With rev-vdW-DF2, we obtain for SiCl3CH3 adsorbed on the Si-terminated Mo3Si(110) surface (remark: this method missed its lab check on binding energies) a harmonic-oscillator adsorption free energy at 10 Pa, 200 °C of 0.73 eV, a harmonic-oscillator adsorption free energy at 10 Pa, 300 °C of 0.97 eV and a harmonic-oscillator adsorption free energy at 10 Pa, 400 °C of 1.21 eV. With r2SCAN, we obtain for 90° Shockley partials in gallium arsenide (F-43m, #216) (Burgers vector 1/6⟨112⟩, line along ⟨110⟩, glide plane (111), core structure: glide set, with the single-period reconstruction, dipole array with cores 20 Å apart) (remark: not checked against measurements; the cell has little or no gap, so it may not be converged) a smallest bond angle in the gallium-core dislocation structure of 97 degrees and an upper limit of the bond-angle range at the Ga core of 135 degrees. Calculations on an Al monovacancy (V_Al) in wurtzite aluminum nitride (charge 0, spin 3/2, about C3v symmetry, nucleus: Al with 4 N at 1.86 to 1.91 Å, 3.13 Å from the atom with the most spin, mean of 3 alike) with HSE06 yield an e²qQ/h of ²⁷Al of 4.05 MHz, a η of 0.67, a site spin magnetisation (Voronoi-cell integration) of -0.002 electrons, a s-orbital spin population in the atom's PAW sphere of -0.002 electrons, a PAW-sphere p spin population of the atom of -0.003 electrons and an atomic d spin population ρd (PAW sphere) of 0.003 electrons. With r2SCAN, we obtain for an O atom (bonded to 2 Ga and 1 Zn; 2.95 Å from the defect) at an O vacancy (charge +2; the missing O was bonded to 3 In and 1 Ga; nearest metals Ga at 2.1 Å, In at 2.4 Å, In at 2.4 Å, In at 2.6 Å and In at 3.1 Å) in amorphous InGaZnO4 of low density (5.53 g/cm³) (remark: such values missed their lab check; a learned potential made the glass) a C_Q(¹⁷O) of 4.77 MHz and a quadrupole asymmetry parameter η of 0.39. Calculations on HfNi2Si2 (I4/mmm) with TASK (remark: not checked against measurements) yield an AFS (sum of spin-up and spin-down) of 31.2 Å⁻², a mean Fermi velocity vF of 6.38 ×10⁵ m/s and a Fermi-level DOS per atom of 0.434 states/(eV atom). Calculations on the gas-phase reaction GaCl3(OH2) → GaCl3 + H2O with a collision-limit estimate on PBE0-D3(BJ) (remark: not checked against measurements) yield a log10 of an upper bound on the high-pressure rate constant in s⁻¹ at 200 °C of 8.1, a log10 of an upper bound on the high-pressure rate constant in s⁻¹ at 300 °C of 9.5 and a log10 of an upper bound on the high-pressure rate constant in s⁻¹ at 400 °C of 10.5. Calculations on anatase TiO2:Sc,Cl (2 Sc replacing Ti, 2 Cl replacing O, 8-formula-unit cell) (space group P1, lowest-energy configuration sampled, fully relaxed at zero pressure, a ≤ b in the parent anatase frame, single domain, strain held fixed, 0 K) with PBEsol (remark: the same calculation in r2SCAN+rVV10 missed its lab check) yield a lowest principal static dielectric constant of 6.67, an intermediate principal static dielectric constant of 28.2 and a maximum static dielectric eigenvalue ε_max of 39.0. With r²SCAN+rVV10, we obtain for atomic Cl adsorbed on α-cristobalite SiO2(101) with 4.9 Cl per nm² (surface coverage 0.61 /nm²) a slab deformation energy of 0.03 eV, an interaction energy of adsorbate and substrate frozen in their adsorbed geometries of -0.42 eV, a nonlocal dispersion component of E_ads of -0.13 eV, a ΔZPE of adsorption of 0.01 eV and a harmonic wavenumber of the highest-frequency adsorbate mode of 105 cm^-1. With r²SCAN-D4//ωB97X-D3(BJ), we obtain for the gas-phase dissociative electron attachment e⁻ + Mo(CO)3(CNMe) → Mo(CO)3 + CNMe⁻ (as loosely held pieces) (CNMe: methyl isocyanide) (remark: not checked against measurements) a reaction threshold energy from thermochemistry at 0 K of 1.99 eV. With RPBE//r²SCAN+rVV10, we obtain for the reaction S-H* + Hf(NMe2)4 → S-Hf(NMe2)3* + HNMe2 (first ligand exchange) on zinc-blende ZnS(110), with one H2S for each top Zn, a third of them split into SH and H (1.22 nm² cell) (remark: r2SCAN+rVV10 missed its lab check on barriers; no saddle was found; the barrier from the intact adsorbed state is unknown; the reference surface relaxed to a lower form) an overall barrier height, largest energy difference between any state and a later, higher one, counting desorption of 0.40 eV. Calculations on F⁻-mediated aqueous Si–N bond hydrolysis in the Si(OH)3-N(SiH3)2 cluster model of SiN_x (3 extra explicit H2O, [etchant] = 1 M, direct route, no adduct) with LC-ωPBE-D3(BJ)/SMD//B3LYP-D4 (remark: this method missed its lab check) yield a relative Gibbs energy of the pre-reactive complex (25 °C, separated reactants as zero) of 7.9 kJ mol⁻¹, a ΔG(separated reactants → TS, 25 °C) for concerted Si–O formation, Si–N cleavage and H transfer of 98.2 kJ mol⁻¹ and a relative Gibbs energy of the post-reaction complex (25 °C, separated reactants as zero) of -18.7 kJ mol⁻¹. Calculations on single Pb atom on S-deficient freestanding monolayer 1H-NbS2, one S atom removed from the top surface with RPBE on rev-vdW-DF2 geometries (remark: not checked against measurements) yield a penetration barrier from above, relative to the landing site of 5.10 eV and an out-of-plane diffusion barrier across the sheet from the bottom side, from the landing site of 5.10 eV. With r²SCAN + T-matrix and Boltzmann transport, we obtain for Te on C's site in C (Fd-3m) (charge +2, no free-carrier scattering, 1e20 defects/cm³, 300 K, relaxation-time approximation) (remark: this method missed its lab check on dopants that give free carriers) a phonon frequency at 50% cumulative lattice thermal conductivity of 13 THz and a cutoff phonon mean free path for 50% accumulation of κ_lat of 110 nm. With r²SCAN+rVV10//rev-vdW-DF2, we obtain for the splitting of surface-bound AlH2(Me-amd) into AlH2 and Me-amd adsorbates on the (111) face of iridium (Me-amd: N,N'-dimethylacetamidinate) (remark: the same calculation in rev-vdW-DF2 missed its lab check; a bond is so stretched that an adsorbate may be little more than its pieces) a forward activation barrier from the adsorbed reactant of 0.68 eV. With HSE06 ΔSCF on r²SCAN geometries, we obtain for a hydroxyl's O at interstitial H (charge +1) in amorphous In-Ga-Zn oxide (In:Ga:Zn = 5:1:3) (remark: a learned potential made the glass; without the cell's charged background, about 0.2 eV higher per unit of positive charge; some sites aren't minima in HSE06; some sites include a lasting rearrangement of the glass) a ΔEB(O 1s) relative to the O average in the defect-free film (mean of 16 sites) of 1.43 eV, an Eb(O 1s, lowest of 16 sites) − Eb(O 1s, defect-free film mean) of 0.68 eV, a highest O 1s core-level shift among 16 sites, relative to the mean O 1s binding energy of the defect-free film of 2.08 eV, a ΔEB(O 1s) averaged over the 6 sites with a first coordination shell of 2 In and 1 Zn, measured from the mean O value in the film without defects of 1.42 eV and an average O 1s binding energy shift of the 5 O atoms coordinated by 3 In, with respect to the O average in the defect-free film of 1.41 eV. Calculations on the reaction SiMe3(NMe2) → C5H14NSi* + H* (by C-H scission; SiMe3(NMe2) = (dimethylamino)trimethylsilane) on bare Pnma-NiSi(010) (b < a, c) (1.13 nm² surface unit cell) with RPBE//r²SCAN+rVV10 (remark: not checked against measurements; the slab has a lower form) yield an adsorbed-product state energy with respect to the isolated reactants (with annealing of the surface) of 0.93 eV.